First-principles data

With hybrid DFT (HSE06), we obtain for AlWSrBaO6 (F-43m, No. 216) a density of states within about 0.4 eV of the Fermi level of 0.385 states/eV per atom, a highest zone-centre vibration of the computed cell of 829.6 cm⁻¹ and an energy of mixing from Ba2WAlO6 and Sr2WAlO6 in the Fm-3m structure of 8.060 meV/atom.
Calculations on InLuSe2 (Cm, No. 8) with r2SCAN0 yield a computed band gap of 1.87 eV.
Calculations on ZrTi4HfN6 (P4/mmm, No. 123) with hybrid DFT (HSE06) yield a computed band gap of 0.00 eV.
Calculations on BiAuF6 (Fm-3m) with hybrid DFT (HSE06) (remark: doubtful: a missing or small moment may come from starting with too little spin, or none) yield a computed band gap of 0.00 eV.
Calculations on Nb2Ta2CN (P3m1, No. 156) (+2% biaxial strain parallel to (11-20)) with AM05 yield a volume of 13.8 Å³/atom.
With DFT (PBEsol), we obtain for Al3GaInSb5 (R3m, No. 160) an elastic constant C44 of 24.26 GPa, a Poisson's ratio (Hill average) of 0.271, a Vickers hardness (empirical estimate) of 4.144 GPa, a longitudinal speed of sound in a polycrystal of 4.254 km/s, a transverse speed of sound in a polycrystal of 2.385 km/s and an elastic Debye temperature of 254.1 K.
With HSE06+BSE, we obtain for NaLiAl2Te4 (I-4) a refractive index at 589 nm with excitons of 2.777.
Calculations on AlHf2C (R-3m, No. 166) (with the lattice vectors of Hf2GaC) with DFT (r2SCAN) yield a lowest optical phonon at the zone centre (negative if imaginary) of 134.6 cm⁻¹.
With DFT (r2SCAN), we obtain for ZnCdTl2F6 (Fm-3m, No. 225) a lowest optical phonon at the zone centre (negative if imaginary) of 41.03 cm⁻¹.
Calculations on Al3B2P3As2 (R3m) (+0.75% biaxial strain in the (0001) plane) with hybrid DFT (HSE06) yield a computed band gap of 1.24 eV.
Calculations on TaHfMg2N4 (P2/m, No. 10) with SevenNet-0 (machine-learned potential) yield a shear modulus (Hill average) of 91.73 GPa, a Young's modulus (Hill average) of 239.2 GPa, a Poisson's ratio (Hill average) of 0.304, a longitudinal speed of sound in a polycrystal of 6.085 km/s, a transverse speed of sound in a polycrystal of 3.231 km/s and an elastic Debye temperature of 483.9 K.
With PET-OMAD-S (machine-learned potential), we obtain for Sn2PdCu5 (I4/mmm, No. 139) a volume of 14.2 Å³/atom.